DFT results

## Ga5Al3TeSe7 in P3m1, No. 156, -0.75% biaxial strain in the (0001) plane
LDA results
directional harmonic mean hole mass ⟨1/mh*⟩⁻¹: 0.261 m_0